r²SCAN predicts that titanium at the Σ13 (431)[-111] symmetric tilt boundary of body-centered cubic Mo (on a Mo site at a distance of 2.9 Å from the grain boundary plane, 1 solute atom per 1.01 nm² of boundary) (remark: this method missed its lab check) has an E_seg vs. substitutional solute in bulk Mo (E_seg < 0: segregation favored) of 0.13 eV. r²SCAN+rVV10//rev-vdW-DF2 predicts that the HCO adsorbate on the Al/Ni-terminated NiAl(110) facet (remark: the same calculation in rev-vdW-DF2 missed its lab check) has a ΔE_f (vs. CH4(g), H2O(g), H2(g)) of 1.78 eV. r²SCAN predicts that the point defect N_i in wurtzite ZnO in P63mc (defect charge 0, Cs point symmetry) has a N–O bond length at the defect of 1.372 Å and a total spin moment m_spin of 1 μ_B. ωB97M-V//ωB97X-D3(BJ) predicts that gaseous MoI3 has a multiplicity of the most stable spin state of 4. r²SCAN with semicore states gives an In atom (bonded to 6 O at 2.07 to 2.40 Å) in amorphous In-Ga-Zn oxide (In:Ga:Zn = 2:1:1) (defect-free, quenched sample 1) (remark: such values missed their lab check, which had only other elements; a learned potential made the glass) an indium-115 quadrupolar coupling C_Q of 283 MHz. HSE gives V_Si-V_C in 4H-SiC in P63mc (4H polytype, charge +1, spin 3/2, on the hexagonal site of C and the hexagonal site of Si, about C3v symmetry, nucleus: Si with 4 C at 1.88 to 1.89 Å, 4.61 Å from the atom with the most spin, mean of 3 alike) (remark: a state with opposed spins is lower; not HSE06's ground state; the isotropic part lacks core polarization) a weakest principal silicon-29 hyperfine coupling of -1.39 MHz, a median-magnitude eigenvalue of A(²⁹Si) of -1.50 MHz and a ²⁹Si principal hyperfine coupling constant of largest magnitude of -2.75 MHz. RPBE//r²SCAN+rVV10 predicts that the etch reaction MgF2(s) + 2 H2(g) → MgH2(g) + 2 HF(g) of MgF2 (bulk) in P42/mnm (remark: only r2SCAN+rVV10 has a lab check's verdict) has an energy change of the overall reaction per etched atom of 6.28 eV. B2GP-PLYP-D3(BJ)//ωB97X-D3(BJ) predicts that gas-phase negative ion formation via e⁻ + SiF3(NCO) → SiF2(NCO)⁻ + F (remark: not checked against measurements) has a thermodynamic threshold energy at 0 K of 4.44 eV. HSE06 on r²SCAN geometries gives an O atom (bonded to 3 Ga; 3.60 Å from the defect) at interstitial H (charge +1; as a hydroxyl; nearest metals Zn at 2.5 Å, In at 2.5 Å, Ga at 2.5 Å, Zn at 2.6 Å and In at 2.7 Å) in amorphous In-Ga-Zn oxide (In:Ga:Zn = 1:3:2) (remark: such values missed their lab check; a learned potential made the glass) a C_Q (e²qQ/h) of ¹⁷O of 5.13 MHz. r²SCAN gives the twin lamella three spacings thick on (111) in BN in F-43m (both faces together) (remark: not checked against measurements) a planar fault energy of 188 mJ/m² and an unrelaxed fault energy of 203 mJ/m². TASK on r²SCAN+rVV10 geometries predicts that (0001)-oriented wurtzite Al0.67Sc0.33N between short-circuited titanium-terminated TiN(111) electrodes (8 cation planes thick, ordered alloy with zigzag chains of the rarer cation, at +1% biaxial strain, rock-salt TiN strained to fit the film, abrupt single-domain model) (remark: the same calculation in HSE06 missed its lab check) has an electron Schottky barrier height with polarization pointing away from the interface of 0.84 eV, an electron Schottky barrier height with polarization pointing toward the interface of 1.99 eV, a p-type SBH (polarization away from the interface) of 3.09 eV and a φ_Bp at the interface where P points from the film into the electrode of 1.95 eV. harmonic transition-state theory on r²SCAN+rVV10//rev-vdW-DF2 predicts that the reaction MoN* → Mo* + N* on Mo/N-terminated β-Mo2N(001) (remark: the same calculation in rev-vdW-DF2 missed its lab check on barriers; the saddle has no imaginary mode on a rigid slab; the barrier may be too low, as DFT didn't follow the whole path) has a log10(k_f/s⁻¹) at 200 °C of 1.8, a log10(k_f/s⁻¹) at 300 °C of 3.7, a log10(k_f/s⁻¹) at 400 °C of 5.0 and a lg(k_rev/s⁻¹) at 300 °C, site-normalised, unit coverages of 6.5. r²SCAN+rVV10 predicts that wurtzite GaN with 33.3% Dy on the cation sublattice (zero stress, single Ga32Dy16N48 SQS, homogeneous polarization switching via the nonpolar h-BN-like phase) (remark: 4f levels left out) has a saddle-point volume per cation site of 26.13 Å^3, a c/a ratio at the transition state of 1.366 and a calculated VBM–CBM gap (at the transition state) of 1.46 eV. B2GP-PLYP-D3(BJ)//ωB97X-D3(BJ) gives the gas-phase dissociative ionization e⁻ + SnMe2(SiH3) → SnMe2 + SiH3⁺ + 2 e⁻ (remark: not checked against measurements) a thermodynamic threshold energy at 0 K of 9.64 eV. r²SCAN+rVV10 predicts that a free-standing (100) film of 6 cation layers cut from polar orthorhombic (Pca21) Hf0.5Zr0.5O2 (polar axis c, Hf and Zr in alternate planes, with 1 HCl taken up on each face per 26 Å² cell) (remark: not checked against measurements) has a d_1,2 (cation layers numbered from the P+ surface) of 2.640 Å, a d_2,3 (cation layers numbered from the P+ surface) of 2.635 Å, a d_3,4 (cation layers numbered from the P+ surface) of 2.632 Å, a d_4,5 (cation layers numbered from the P+ surface) of 2.636 Å and a d_5,6 (cation layers numbered from the P+ surface) of 2.639 Å. transition-state theory on rev-vdW-DF2//r²SCAN+rVV10 predicts that the reaction O-[C3H9Si]* + MoO2Cl2 → O-MoOCl2(O[C3H9Si])* at a full inhibitor layer of (dimethylamino)trimethylsilane (bound by SiMe3(NMe2) + H* → SiC3H9* + C2H7N; 3.4 per nm²) on Si(100)-(2×1), with one OH and one H on each dimer, and every OH on the same side of the row (1.18 nm² cell, gas at 10 Pa) (remark: not checked against measurements; with estimated vibrations) has an Arrhenius activation energy of the reaction from the adsorbed state at 400 °C of 2.35 eV, a log10 k_fwd (k_fwd in s⁻¹, adsorbed reactant) at 400 °C of -5.8, a decadic logarithm of the reverse reaction rate constant, k in s⁻¹, at 400 °C of 1.5 and a log10(forward TOF / s⁻¹) at 400 °C, without the back reaction of -17.0.